DFT results

PET-OMat-S (machine-learned potential) predicts that the (11-20) surface of HfVN2 (P-6m2) (5.3 Å film) has a γ_surf of 1.32 J/m^2. LDA gives the (11-20) surface of ordered Mg0.5Cd0.5S0.5Te0.5 (R3m, #160) (t_film = 8.6 Å) a γ_surf of 0.43 J/m^2. PET-MAD-S 1.6 (machine-learned potential) predicts that the (001) surface of ε-FeSi (P213) (8.8 Å film) has a γ_surf of 2.68 J/m^2. PBEsol gives the (11-20) surface of tantalum lead selenide (TaPbSe2) (P-6m2, #187) (t_film = 3.5 Å) (remark: doubtful: it includes the strain energy of another functional's geometry) a γ_surf of 0.89 J/m^2. r2SCAN gives the (010) surface of PdNiSi2 (Pmc21) (11.9 Å film) a γ_surf of 1.90 J/m^2. PBE+D4 predicts that the (111) surface of fluorite-type SrCl2 (Fm-3m) (12.0 Å film) has a γ_surf of 0.27 J/m^2. SevenNet-0+D3(BJ) (machine-learned potential) gives the (0001) surface of corundum-type In2O3 (R-3c) (9.8 Å film) a γ_surf of 1.27 J/m^2. SevenNet-l3i5 (machine-learned potential) gives the (110) surface of CsCl-type TiCo (t_film = 4.2 Å) a γ_surf of 1.52 J/m^2. PET-MAD-S 1.6 (machine-learned potential) predicts that the (111) surface of Au-Cd compound Au3Cd (Pm-3m, #221) (t_film = 9.7 Å) has a γ_surf of 0.77 J/m^2. LDA gives the (11-20) surface of PbSiC2 (P3m1, #156) (t_film = 5.1 Å) a γ_surf of 1.07 J/m^2. PBE+D3(BJ) predicts that the (11-20) surface of SiPb (P63mc, #186) (t_film = 8.8 Å) (remark: doubtful: it includes the strain energy of another functional's geometry) has a γ_surf of 0.71 J/m^2. PBEsol predicts that the (110) surface of Ba2CaMoO6 (Fm-3m) (11.8 Å film) has a γ_surf of 0.90 J/m^2. PBEsol gives the (101) surface of strontium iron arsenide (SrFe2As2) (I4/mmm, #139) (t_film = 7.5 Å) (remark: doubtful: it includes the strain energy of another functional's geometry) a γ_surf of 1.28 J/m^2. vdW-DF-C09 predicts that the (11-20) surface of InGaNSb (R3m) (7.7 Å film) (remark: doubtful: it includes the strain energy of another functional's geometry) has a γ_surf of 0.49 J/m^2. SCAN gives the (110) surface of beryllium zinc oxide (BeZnO2) (I-42d, #122) (t_film = 9.0 Å) (remark: doubtful: it includes the strain energy of another functional's geometry) a γ_surf of 1.35 J/m^2. PBE predicts that the (010) surface of Co3NiCu (Imm2) (3.5 Å film) has a γ_surf of 2.15 J/m^2.